Simulation summary

- trigonal As2 Sb2 Ti1 Zr3 [P3m1, No. 156], Ta on the Zr site (TaZr) (site 2 of 3), 1 in 12: DFT-r2SCAN energy of substitution 2.1 eV
- rhombohedral Pd1 Pt2 Si4 [R-3m, No. 166], Ir on the Pt site (IrPt), 1 in 8: r²SCAN+SOC (remark: doubtful: it includes the strain energy of another functional's geometry) energy of substitution -0.1 eV
- Rb4CdCl6 [R-3c], Cs substituting for Rb (8-fold site), 1 in 16: DFT-HSE06 energy of substitution -0.1 eV
- B2 potassium fluoride, Br on the F site (BrF), 1 in 16: DFT-PBEsol energy of substitution 2.7 eV
- HfTa2Ge2 [P4/mbm], Sb substituting for Ge, 1 in 12: DFT-r2SCAN energy of substitution 1.8 eV
- tetragonal lead diselenide (PbSe2) [I4/mcm, No. 140], Au on the Pb site (AuPb), 1 in 8: SCAN+rVV10 (remark: doubtful: it includes the strain energy of another functional's geometry) energy of substitution 2.0 eV
- In2Si2O7 [C2/m], Li substituting for In, 1 in 6: DFT-HSE06 (remark: doubtful: it includes the strain energy of another functional's geometry) energy of substitution 5.3 eV
- GeBi2Te4 [R-3m], Mg substituting for Bi, 1 in 8: DFT-HSE06 (remark: doubtful: it includes the strain energy of another functional's geometry) energy of substitution -0.8 eV